all-electron r²SCAN ΔSCF on r²SCAN+rVV10 geometries gives a C atom (bonded to 2 F and 2 C; one of 4 alike) of gaseous octafluorocyclobutane (C4F8) (molecule in isolation) a ΔE_B(C 1s) relative to C bound to 4 H in CH4(g) of 6.11 eV.

transition-state theory on r²SCAN+rVV10 predicts that the reaction Si-N + HCl → Si-Cl + H-N of one molecule with one Si-N bond in amorphous Si2N2O (at one 1.73 Å bond picked for a low transition state, with the attacked Si bonded to 1 O and 3 N, and the leaving N to 3 Si at angles of 93° and 156° to the bond) (remark: not checked against measurements; a learned potential made the glass; rough, as the saddle's unstable mode wasn't resolved; the attacked bond doesn't fully break; a higher saddle may lie on the way; no tunnelling or back reaction) has a decadic logarithm of the kinetic prefactor in s⁻¹ with the zero-point vibrational term at 25 °C of 12.2, a base-10 logarithm of the unimolecular rate constant in s⁻¹ for reaction of the pre-reactive complex at 400 °C of 7.4, a log10(r/s⁻¹) for the per-bond rate r at 400 °C and an equilibrium gas pressure of 1 bar of -2.6, a decadic logarithm of the kinetic prefactor in s⁻¹ with the zero-point vibrational term at 400 °C of 12.3, a base-10 logarithm of the unimolecular rate constant in s⁻¹ for reaction of the pre-reactive complex at 900 °C of 9.5 and a log10(r/s⁻¹) for the per-bond rate r at 900 °C and an equilibrium gas pressure of 1 bar of 0.6.

optB88-vdW//rev-vdW-DF2 predicts that the reaction Pt(CH3)(cod)* → Pt(cod)* + CH3* on Pt(111) (cod: 1,5-cyclooctadiene) (remark: the same calculation in rev-vdW-DF2 missed its lab check) has an intrinsic activation energy of the surface step, from the adsorbed reactant of 0.50 eV.

RPBE gives interfacial Pt in Mo(110)/bcc Ta(110) matched in a coincidence cell (1 solute per 0.63 nm², 9:8 surface unit cell match, twist angle 19.5°, Ta strain 1.1% and 1.1%) (remark: not checked against measurements; an idealized interface, with no sites tried inside the Ta; an atom of the conductor has entered the other material) a segregation energy at the most stable site, relative to a substitutional site in bulk Mo (negative = favorable segregation) of -1.32 eV.